- D019 SnFe3 [P63/mmc, no. 194], under uniaxial strain of +1% in the [1-100] direction, other dimensions fixed: PBEsol+DMFT largest lasting moment of a d shell in the paramagnet 1.930 μB, largest instantaneous moment of a d shell 2.406 μB, mass enhancement of the quasiparticles 5.220
- wurtzite AlSb [P63mc], -0.75% biaxial strain in the (0001) plane: PET-MAD-S 1.6 (machine-learned potential) energy relative to the unstrained cell 1.228 meV/atom, mean in-plane stress, positive in tension -0.894 GPa
- BiSbTe3 [Cm]: PET-OMAD-S+D3(BJ) (machine-learned potential) bulk modulus 38 GPa
- In4Al2PAs5 [P3m1]: DFT-PBEsol (remark: without LO-TO splitting) highest zone-center phonon frequency 369 cm-1
- AlInScY [P4mm, no. 99]: SevenNet-0 (machine-learned potential) formation energy -0.48 eV/atom
- BNbO4 [I-4, no. 82]: HSEsol theoretical band gap 6.23 eV
- PdFeRe [P3m1, no. 156]: DFT-r2SCAN (remark: not the ground state; doubtful) density of states within about 0.2 eV of the Fermi level 0.919 states/eV per atom, mean Fermi velocity 3.946 10⁵ m/s, shear modulus (Hill average) 121.5 GPa, Young's modulus (Hill average) 317.4 GPa, elastic constant C11 502.4 GPa, elastic constant C12 232.2 GPa
- Al3Pt2 [I4/mmm, no. 139]: DFT-r2SCAN density of states within about 0.2 eV of the Fermi level 0.230 states/eV per atom, Drude plasma energy (mean over directions) 6.558 eV, Drude plasma energy (in the basal plane) 7.706 eV, Drude plasma energy (along c) 3.200 eV, resistivity times mean free path, ρλ (mean over directions) 12.87 10⁻¹⁶ Ω m², resistivity times mean free path, ρλ (in the basal plane) 9.287 10⁻¹⁶ Ω m²